DFT results

At the r²SCAN+rVV10 level, KBiO3 [Pn-3] shows a density of 5.91 g/cm³, an energy above competing phases of -36 meV/atom and a cohesive energy of 3.71 eV/atom. At the DFT-r2SCAN level, HfZr2CTe [Pnma] shows a density of 8.47 g/cm³, an energy above competing phases of 179 meV/atom, a cohesive energy of 6.25 eV/atom and a states at Fermi level of 0.57 per eV per atom.